First-principles data

| formula | space group | system | functional | remark | result |
|---|---|---|---|---|---|
| baddeleyite-type hafnium oxide | - | lead substitutional on hafnium (Pb_Hf), net magnetization 1 μB (q = -1), 0 μB (q = -2) | HSE06 | one charge is never the lowest (negative U); such energies were too low in their lab check | vertical optical emission energy, conduction band to defect, charge -1 before capture 1.57 eV; vertical defect-to-conduction-band transition energy, initial charge -2 3.65 eV |
| beta-silicon nitride | - | vacancy–silicon defect pair (V_N–Si_N), 3-fold Si-coordinated N site (mean distance 1.74 Å) and 3-fold Si-coordinated N site (mean distance 1.74 Å), total magnetic moment 0 μB for q = 0 and 1 μB for q = -1, metastable configuration for q = 0 | HSE06 | one charge is never the lowest (negative U); such energies were too low in their lab check | vertical optical emission energy, conduction band to defect, charge 0 before capture 2.14 eV; vertical defect-to-conduction-band transition energy, initial charge -1 3.61 eV; vertical emission energy for radiative hole capture at charge state -1 2.16 eV; vertical optical ionization energy, hole to the valence band, initial charge state 0 3.63 eV |
| diamond cubic Si | Fd-3m | Nb on Si's site, net spin 1 μB at charge 0 and 2 μB at charge -1 | HISS | such values missed their lab check | vertical optical emission energy, conduction band to defect, charge 0 before capture 0.53 eV; vertical defect-to-conduction-band transition energy, initial charge -1 0.60 eV; vertical emission energy for radiative hole capture at charge state -1 0.82 eV; vertical optical ionization energy, hole to the valence band, initial charge state 0 0.88 eV |
| alpha-quartz silica | P3221 | mercury substitutional on silicon (Hg_Si), net spin moment: 1 μB for charge -1, 0 μB for charge -2, metastable defect configuration for charge -2 | r²SCAN | such energies were too low in their lab check | vertical optical emission energy, conduction band to defect, charge -1 before capture 2.47 eV; vertical defect-to-conduction-band transition energy, initial charge -2 4.04 eV; vertical emission energy for radiative hole capture at charge state -2 2.57 eV; vertical optical ionization energy, hole to the valence band, initial charge state -1 4.13 eV |